Simulation summary

BaSrNi₂O₆ in Fm3̄m was studied in r2SCAN, where its formation energy from the elements equals -1.69 eV atom⁻¹.
La₂InSi₂ in Immm was studied in LDA, where its formation energy from the elements equals -0.66 eV atom⁻¹.
Within PET-OMAD-S (machine-learned potential), KLiMg₂As₂ in P4mm is found to have a formation energy from the elements of -0.62 eV atom⁻¹.
Within SevenNet-0 (machine-learned potential), Zr₄InO₂S in P6̄m2 is found to have a formation energy from the elements of -1.56 eV atom⁻¹.